First-principles data

| crystal | space group | theory | remark | formation energy [eV per atom] | measured |
|---|---|---|---|---|---|
| NiAlSn | F-43m | r2SCAN | - | -0.35 | - |
| ordered Ca2Sb0.5As0.5 | P4/mmm | OFR2 | - | -0.92 | - |
| L10 PtNi | P4/mmm | TM | - | -0.10 | Pt0.5Ni0.5 (alloy, Fm-3m): formation enthalpy = -9.264 kJ/mol (298 K, solid solution, from solid Pt and Ni) |
| NbVSiGe | Pmm2 | r2SCAN-L | - | -0.17 | - |
| W2Ti | Fd-3m | BLYP | - | -0.02 | - |
| MoPtNi2 | I4/mmm | RPA@r2SCAN | - | -0.12 | - |
| Sn2IrRhBa | I-4m2 | PBEsol | - | -0.51 | - |
| Ti2MoGe2Si4 | C222 | HSE06 | - | -0.48 | - |
| NiAuIn | Imma | BLYP | - | -0.07 | - |
| WZrSi | P-62m | r2SCAN | - | -0.55 | - |
| Y2LaO4I | P4/mmm | MACE-MPA-0 (machine-learned potential) | - | -3.29 | - |
| Rh3Ir | P4/mmm | MS2 | doubtful: it includes the strain energy of another functional's geometry | 0.00 | - |
| PbGe3Si2N8 | R3m | r2SCAN | - | -0.11 | - |
| SnIn3Au2 | P-4m2 | PET-OMat-S (machine-learned potential) | - | -0.22 | - |
| Ir6MoZr | P4/mmm | PBEsol | - | -0.54 | - |
| PdMo2Nb3 | P4/mmm | PBEsol | - | -0.13 | - |
| MgGeP2O8 | C2/m | HSE06 | - | -2.34 | - |
| Ga5PAs4 | I-4m2 | r2SCAN+D3(BJ) | - | -0.45 | - |
| In4Ni | Pm-3m | r2SCAN-L | - | -0.03 | - |
| Mo3TaN4 | P-3m1 | N12 | - | -0.49 | - |
| CdTl4Sb4Se | R3m | optB88-vdW | - | 0.06 | - |
| ScSiTe3 | P-31m | PET-OMat-S+D3(BJ) (machine-learned potential) | - | -0.67 | - |
| La2GeCN4F2 | C2/m | LDA | doubtful: it includes the strain energy of another functional's geometry | -1.59 | - |
| In4AlP3As2 | R3m | SCAN+rVV10 | doubtful: it includes the strain energy of another functional's geometry | -0.36 | - |
| In3Ga2As2P3 | R3m | SevenNet-0 (machine-learned potential) | - | -0.25 | - |
| Al3NP2 | P-4m2 | LAK | doubtful: it includes the strain energy of another functional's geometry | -0.77 | - |
| HfZrSn2O8 | Immm | r2SCAN | - | -2.79 | - |
| WZr2N3 | P-3m1 | LAK | doubtful: it includes the strain energy of another functional's geometry | -1.11 | - |
| PdSrBaSi | R3m | PET-OMat-S (machine-learned potential) | - | -0.54 | - |
| NaGeAs | P3m1 | RPA@r2SCAN | - | -0.33 | - |
| ordered Cs0.5Na0.5MgP | P4mm | LDA | - | -0.67 | - |
| YCuGe | P63mc | PET-OMAD-S (machine-learned potential) | - | -0.76 | - |